DFT results

Compound	Space group	Method	Result
LiBrF₂	C2, no. 5	DFT-r2SCAN	pressure coefficient of the mean refractive index 38.83 10⁻³ per GPa; highest photoelastic stress coefficient 57.2 per TPa; maximum acousto-optical figure of merit n⁶p²/(ρv³) for longitudinal sound waves 49.55 10⁻¹⁵ s³/kg; Brillouin figure (n⁷p²/ρv)_max 572.2 10⁻⁹ m² s/kg
Li₂IBr	I-42d, no. 122	DFT-r2SCAN	pressure coefficient of the mean refractive index 23.17 10⁻³ per GPa; highest photoelastic stress coefficient 10.8 per TPa; maximum acousto-optical figure of merit n⁶p²/(ρv³) for longitudinal sound waves 13.59 10⁻¹⁵ s³/kg
Rb₂MgCl₄	I4/mmm, no. 139	r2SCAN+rVV10	pressure coefficient of the mean refractive index 14.86 10⁻³ per GPa; highest photoelastic stress coefficient 6.62 per TPa; maximum acousto-optical figure of merit n⁶p²/(ρv³) for longitudinal sound waves 5.80 10⁻¹⁵ s³/kg; Brillouin figure (n⁷p²/ρv)_max 140.2 10⁻⁹ m² s/kg
cubic CsPbBr₃	Pm-3m, no. 221	r2SCAN+rVV10	pressure coefficient of the mean refractive index 46.34 10⁻³ per GPa; highest photoelastic stress coefficient 68.24 per TPa; maximum acousto-optical figure of merit n⁶p²/(ρv³) for longitudinal sound waves 101.4 10⁻¹⁵ s³/kg